DFT results

Formula, Symmetry, Functional, Result
ordered In0.1875Ga0.75Al0.0625, P4/mmm, r2SCAN, gallium 4p occupation number per atom 1.8; DOS-weighted average of E − EF over occupied Ga 4p states -4.05 eV; aluminum 3p occupation number per atom 1.8; DOS-weighted average of E − EF over occupied Al 3p states -4.95 eV
Ti2CrPd, P4/mmm, r2SCAN, titanium 3d occupation number per atom 2.8; DOS-weighted average of E − EF over occupied Ti 3d states -1.89 eV; chromium 3d occupation number per atom 5.3; DOS-weighted average of E − EF over occupied Cr 3d states -1.57 eV; palladium 4d occupation number per atom 9.2; DOS-weighted average of E − EF over occupied Pd 4d states -4.16 eV
BaTiP2S8, P-3, r2SCAN, barium 5p occupation number per atom 6.0; occupied Ba 5p band center relative to the valence band maximum -12.21 eV; titanium 3d occupation number per atom 2.6; occupied Ti 3d band center relative to the valence band maximum -2.77 eV; phosphorus 3p occupation number per atom 2.8; sulfur 3p occupation number per atom 4.6
Cs2CeU2Se6, C2/m, r2SCAN+rVV10, cesium 5p occupation number per atom 6.0; occupied Cs 5p band center relative to the valence band maximum -9.48 eV; cerium 5d occupation number per atom 1.7; cerium 4f occupation number per atom 1.2; occupied Ce 4f band center relative to the valence band maximum -0.34 eV; uranium 6d occupation number per atom 2.1
Sr3Ni4Ge4, I-43m, r2SCAN, nickel 3d occupation number per atom 8.9; DOS-weighted average of E − EF over occupied Ni 3d states -2.24 eV; germanium 4s occupation number per atom 1.6; DOS-weighted average of E − EF over occupied Ge 4s states -8.90 eV; germanium 4p occupation number per atom 3.5; DOS-weighted average of E − EF over occupied Ge 4p states -2.83 eV
Sc3Hf5P8, R-3m, r2SCAN, scandium 3d occupation number per atom 1.9; DOS-weighted average of E − EF over occupied Sc 3d states -3.38 eV; hafnium 5d occupation number per atom 3.0; phosphorus 3p occupation number per atom 3.9; DOS-weighted average of E − EF over occupied P 3p states -4.06 eV
MoO3, R3c, r2SCAN, molybdenum 4d occupation number per atom 3.3; occupied Mo 4d band center relative to the valence band maximum -4.05 eV; oxygen 2p occupation number per atom 4.7; occupied O 2p band center relative to the valence band maximum -2.35 eV
Y6S5, C2/m, r2SCAN, yttrium 4d occupation number per atom 2.2; sulfur 3p occupation number per atom 4.6; DOS-weighted average of E − EF over occupied S 3p states -5.53 eV
MgCuAs, P6_3mc, r2SCAN, copper 3d occupation number per atom 9.8; occupied Cu 3d band center relative to the valence band maximum -3.80 eV; arsenic 4s occupation number per atom 1.8; occupied As 4s band center relative to the valence band maximum -12.07 eV; arsenic 4p occupation number per atom 4.7; occupied As 4p band center relative to the valence band maximum -4.15 eV
LaPd3Ga, Imma, r2SCAN, lanthanum 5d occupation number per atom 1.8; DOS-weighted average of E − EF over occupied La 5d states -2.82 eV; lanthanum 4f occupation number per atom 0.2; DOS-weighted average of E − EF over occupied La 4f states -2.27 eV; palladium 4d occupation number per atom 9.3; DOS-weighted average of E − EF over occupied Pd 4d states -3.29 eV
PuHI2, R3m, r2SCAN+rVV10, plutonium 6d occupation number per atom 2.2; plutonium 5f occupation number per atom 5.3; occupied Pu 5f band center relative to the valence band maximum -0.77 eV; hydrogen 1s occupation number per atom 1.1; occupied H 1s band center relative to the valence band maximum -3.24 eV; iodine 5p occupation number per atom 5.1
C22H24Cd2N10O12S2, P-1, r2SCAN+rVV10, nitrogen 2p occupation number per atom 2.9; occupied N 2p band center relative to the valence band maximum -4.69 eV; hydrogen 1s occupation number per atom 0.6; occupied H 1s band center relative to the valence band maximum -5.22 eV; sulfur 3p occupation number per atom 3.9; occupied S 3p band center relative to the valence band maximum -2.32 eV